Calculated properties

HfPdNi (space group I4mm) by PET-OMat-S (machine-learned potential) => E_f -0.61 eV per atom
monoclinic FeBi2F8 (space group C2/m) by HSE06 hybrid DFT => theoretical band gap 3.15 eV
KLaGeS4 (space group P21), neutral S vacancy (site 4 of 4), 28-atom cell, from the pure elements by PET-OMat-S (machine-learned potential) => energy of formation 1.69 eV
tetragonal strontium titanium trioxide (space group I4/mcm), Y atom occupying a Sr lattice site (Y_Sr), 1 in 8 by GGA-PBEsol => substitution energy -0.49 eV
hexagonal PbZnSe2 (space group P6_3mc), 2D form, 3 layers by r²SCAN-L (remark: doubtful) => work function 2.57 eV
(101) tetragonal Nb4CoAs surface (space group P4/mcc), 7.8 Å film by WC (remark: doubtful: it includes the strain energy of another functional's geometry) => E_surf 2.31 J/m^2
tetragonal Ca2Pt3AlGe4 (space group P-4m2) by r²SCAN+SOC => DOS near EF (about ±0.4 eV) 0.384 states/eV per atom
clinopyroxene CaZnGe2O6 (space group C2/c), (001) surface, 10.5 Å film by DFT-LDA => electron affinity 4.06 eV
Sc6CoAg2 (space group Amm2), Y substituting for Sc (site 2 of 4), 1 in 18 by r²SCAN+rVV10 (remark: doubtful: the cells may differ in a second way, such as a distortion that only some of them made, so their differences needn't come from the stated change) => DOS near EF (about ±0.4 eV) 1.240 states/eV per atom
rhombohedral Zr7CrN8 (space group R-3m) by r2SCAN meta-GGA => cell parameter a 3.217 Å, lattice constant c 62.40 Å
trigonal HfV8W3 (space group P3m1), neutral vacant W site (Va_W) (next to 3 Hf, 12 V and 1 W), 36-atom cell by r2SCAN meta-GGA => DOS near EF (about ±0.4 eV) 0.912 states/eV per atom
monoclinic Sb4Te2Se (space group C2/m), neutral vacant Te site (Va_Te) (site 1 of 2), 42-atom cell, from the pure elements by HSE06+D3(BJ) (remark: doubtful: it includes the strain energy of another functional's geometry) => energy of formation 2.18 eV